Task: estimate the r2SCAN+rVV10 result for BiSc3Te2 [Cmcm].
Answer: ρ_calc 6.36 g cm⁻³, decomposition energy (negative if stable) -5 meV/atom, cohesive energy (E_coh) 4.58 eV atom⁻¹ and density of states at the Fermi level 0.51 per eV per atom